Calculated properties

Task: estimate the PBE result for Ga3SbS4 in I4/mmm, tetragonal (-4.5% isotropic strain within the (001) plane).
Answer: average volume per atom 19.2 Å3/atom

Q: What does LDA give for ordered Mg0.5Zn0.5Te in Cm, monoclinic (Cm ordering, 54% unlike pairs)?
A: The average volume per atom is 30.1 Å3/atom.

Task: estimate the PBE result for LiNbMoO6 in R3, rhombohedral.
Answer: average volume per atom 12.3 Å3/atom

Q: What does PET-OMat-S (machine-learned potential) give for Zn3SSeTe in P3m1, trigonal?
A: The average volume per atom is 24.4 Å3/atom.

Task: estimate the PBEsol result for zinc-blende Si0.5Ge0.5 in F-43m, cubic.
Answer: average volume per atom 21.5 Å3/atom

Task: estimate the PBEsol result for PbCdS2 in R-3m, rhombohedral.
Answer: average volume per atom 22.6 Å3/atom

Task: estimate the PET-OMat-S (machine-learned potential) result for RbNaO in P4/nmm, tetragonal (pressure: 1.5 GPa).
Answer: average volume per atom 22.3 Å3/atom

Task: estimate the PBEsol+U result for TiSiO4 in F-43m, cubic.
Answer: average volume per atom 20.7 Å3/atom